Simulation summary

Within DFT (r2SCAN), a (11-1) slab of Ag₃VO₄ (silver orthovanadate) [C2/c] (outermost layer half a plane of Ag, subsurface O) is found to have an outer atoms move out from slab middle (Ag) of -0.28 Å. A Tb dopant on a Zn site in zinc-blende ZnTe (optimal growth conditions for forming the defect) was studied in r2SCAN+rVV10 with HSE06 band edges, where its formation energy with Fermi level at valence band top (charge +1) equals 0.67 eV, its formation energy with Fermi level at valence band top (charge -1) equals 4.69 eV, its formation energy with Fermi level at valence band top (charge -2) equals 7.52 eV and its formation energy with Fermi level at valence band top (charge -3) equals 10.01 eV.